DFT results

When SiMe2(NMe2)2 adsorbed on amorphous Al2O3 with 7.2 F per nm² (molecular adsorption, coverage 0.90 nm⁻²) is calculated with r2SCAN+rVV10 (remark: one small patch, and a learned potential made the glass; the surface is metastable, as it has a lower form), the deformation energy of the surface is 1.16 eV, the deformation energy of the adsorbate is 0.70 eV, the interaction energy of the deformed adsorbate and surface is -3.94 eV and the nonlocal dispersion term of the adsorption energy is -0.64 eV. When trisilylamine adsorbed on Ge(100)-(2×1), with one Cl on each dimer atom (molecular adsorption, coverage 0.78 nm⁻²) is calculated with r2SCAN+rVV10 (remark: at best metastable, as a reacted form is lower in r2SCAN+rVV10), the deformation energy of the surface is 0.07 eV, the deformation energy of the adsorbate is 0.03 eV, the interaction energy of the deformed adsorbate and surface is -0.45 eV and the nonlocal dispersion term of the adsorption energy is -0.31 eV.